First-principles data

Task: estimate the ωB97M-V//ωB97X-D3(BJ) result for the gas-phase dissociative electron attachment e⁻ + As(OMe)2 → As(OMe) + OCH3⁻ (remark: not checked against measurements).
Answer: thermochemical threshold at 0 K 1.55 eV

Q: What does HSE06 hybrid DFT give for interstitial hydrogen near the interface between Si₄O₅N₂ and Si(001) (Δz = 8.2 Å into Si from interface 2, 2 Si bonded in the +1 state, 1 Si in the -1 state) (remark: one site in one model; this method missed its lab check)?
A: The Fermi-contact term A_iso for Si-29, atom of highest spin density, q = 0 is -124.0 MHz.

Q: What does r2SCAN+rVV10//rev-vdW-DF2 give for the H₂O₂ adsorbate on Ir(111) (remark: the same calculation in rev-vdW-DF2 missed its lab check)?
A: The energy of adsorption (negative = exothermic) is -0.84 eV and the ΔE_form (ref. H₂O(g) and H₂(g)) is 2.79 eV.

Q: What does r2SCAN on r2SCAN+rVV10 geometries give for a C atom (bonded to 3 H and C; C-C 1.52 Å) of intact adsorbed acetylacetone (enol) on adsorbate-free CoSi₂(111) cut to expose an intact Si-Co-Si sandwich layer (adsorbed at a surface density of 0.91 × 10¹⁴ per cm²)?
A: The ground-state Bader charge of C is -0.01 e, the Bader charge on C in the core-hole state, including the charge of the hole is -1.12 e and the Bader electrons gained by the adsorbate upon core-hole creation (overestimates the charge transfer) is 0.53.